Computed values

AlGaN₂Sc₃Ta₃ (Amm2); RPBE (remark: doubtful: it includes the strain energy of another functional's geometry); energy of mixing from Sc3Ta3Al2N2 and Sc3Ta3Ga2N2 in the Amm2 structure: 18.94 meV/atom